Computed values

| Crystal | System | Theory | Remark | ⁶⁷Zn NMR quadrupolar coupling parameter C_Q [MHz] |
|---|---|---|---|---|
| amorphous Ga-Zn-O with Ga:Zn = 1:5 | Zn atom (bonded to 4 O; 3.80 Å from the defect) at an O vacancy with one H 2.1 Å away (charge -1; as H on metal; the missing O was bonded to 1 Ga and 2 Zn; the metals nearest to the vacant site are Ga at 1.4 Å, Zn at 1.7 Å, Zn at 1.7 Å, Zn at 2.9 Å and Ga at 3.2 Å) | HSE06 on r2SCAN geometries | such values missed their lab check; a learned potential made the glass; metals trap two of the electrons, and in HSE06 such forms are almost never as stable as charge +1 | 19.9 |